Computed values

With r²SCAN, we obtain for Sr<sub>2</sub>Mg<sub>4</sub>InSn<sub>3</sub> (P-4m2) a mean interband ε2 from 800 to 2500 nm of 11.

With r2SCAN+U+rVV10, we obtain for CsTlCoCl<sub>4</sub> (P2<sub>1</sub>/m) an electrons per atom (filled shells, Cs 5p) of 6.0, a band centre from the valence band top (filled shells, Cs 5p) of -6.71 eV, an electrons per atom (filled shells, Tl 6s) of 1.9, a band centre from the valence band top (filled shells, Tl 6s) of -3.18 eV, an electrons per atom (filled shells, Tl 6p) of 0.8 and an electrons per atom (filled shells, Co 3d) of 7.2.

With r²SCAN, we obtain for AgCuSc<sub>2</sub>O<sub>4</sub> (P-6m2) a bulk modulus of 143 GPa.

With r²SCAN, we obtain for RuZnSn (I4/mmm) a states at the Fermi level of 0.56 per eV per atom.

Calculations on NpHAt<sub>2</sub> (R3m) with r2SCAN+rVV10 yield a sizes of spin moments (with spin-orbit coupling, Np) of 3.31 μB.

With r²SCAN, we obtain for Rb<sub>3</sub>H<sub>3</sub>P<sub>2</sub>O<sub>8</sub> (C2/m) an energy above hull of 0.0 meV/atom, a cohesive energy of 4.50 eV/atom and a density of 3.27 g/cm³.

Calculations on FeTiO3 (P1) with r2SCAN+U shifted to the HSE06 gap yield a refractive index at long wavelengths of 2.32, an electronic permittivity of 5.37, a refractive index at 589 nm of 2.47, a birefringence at long wavelengths of 0.142, a birefringence at 589 nm of 0.156 and an onset of direct absorption at 1 per μm of 2.57 eV. Experimentally, FeTiO3 (ilmenite, R-3) has a refractive index of 2.7 (at 589 nm, in the basal plane).

With r²SCAN, we obtain for La<sub>3</sub>Fe<sub>4</sub>Ga<sub>4</sub> (I-43m) a nearest neighbours (Fe–Ga) of 2.47 Å and a nearest neighbours (La–Ga) of 3.17 Å.